DFT results

## scandium nitride (Sc5N4) [No. 166], neutral v_Sc center (site 3 of 3), periodic cell with 36 atoms
DFT-r2SCAN results
mean outward NN displacement Δr around the defect: 0.136 angstrom
greatest distance moved by any host atom: 0.149 angstrom

## tungsten aluminum nitride (WAlN2) [No. 156], (11-20) surface, 6.0 Å slab
DFT-HSE06 results
calculated minimum direct band gap: 0.562 eV

## cobalt chromium selenide (CoCr2Se4) [No. 12], (110) surface, 10.2 Å slab
PBEsol+DMFT results
maximum PM-phase persistent d-shell moment: 3.437 Bohr magnetons
instantaneous d-shell moment (maximum over sites): 3.665 Bohr magnetons

## Li-Tl compound Li3Tl [No. 225]
AM05 results
average DOS within approximately ±0.4 eV of the Fermi level: 0.393 states/eV per atom

## NiTeS [No. 156], ultrathin sheet, number of layers: 2
MGGAC results
remark: doubtful
WF: 4.65 eV

## Zr-Co-Hg compound ZrCoHg [No. 189]
DFT-HSE06 results
remark: doubtful
magnetic moment: 0.41 Bohr magnetons per atom

## Sc4Sb4SeS3 [I4mm]
DFT-r2SCAN results
volume: 22.2 Å3/atom

## TiP2O6F2 [No. 147], ultrathin sheet, 1-layer
HSEsol results
calculated energy gap: 4.94 eV